First-principles data

Mo substituting for Nb in LiSc2NbO6 in R3 (1 in 4) was studied in r²SCAN (remark: doubtful: differences from other cells or methods may come from unequal k-meshes, smearings or other settings), where its maximum site-projected spin moment equals 0.526 μB.
Within MS-B86bl, tetragonal NbVRu2 in P4/mmm, no. 123 (remark: doubtful: it includes the strain energy of another functional's geometry) is found to have a formation enthalpy of -0.31 eV atom⁻¹.
Within PET-OMat-S (machine-learned potential), the (101) surface of Ti2WGe2 in P4/mbm (12.3 Å film) is found to have a γ_surf of 1.97 J m⁻².
monoclinic FeHgO in C2/m, no. 12 was studied in PBEsol, where its net magnetic moment μ equals 0.97 Bohr magnetons per atom.
Ta2Pt in I4/mmm was studied in PBEsol, where its formation enthalpy equals -0.44 eV atom⁻¹.
Nb substituting for Ru in B2 TiRu in Pm-3m (25% Nb) was studied in HSE06, where its DOS near E_F (about ±0.4 eV) equals 0.668 states/eV per atom.
Within PBEsol, a Ni atom occupying a Cu lattice site in monoclinic YCuW2O8 in P2/c, no. 13 (1 in 4) is found to have a total spin magnetic moment of the cell of 1 μB and a maximum site-projected spin moment of 0.920 μB.
rhombohedral Ba2LaTaO6 in R-3, no. 148 was studied in HSE06, where its theoretical widest DOS gap near the Fermi level E_F equals 5.068 eV and its theoretical gap between the highest occupied and lowest unoccupied levels equals 5.068 eV.